DFT results

* gallium aluminum arsenide GaAl4As5 (space group I-4, #82): HSE06 calculated min. direct gap 2.55 eV, calculated band gap in the presence of spin-orbit coupling 1.96 eV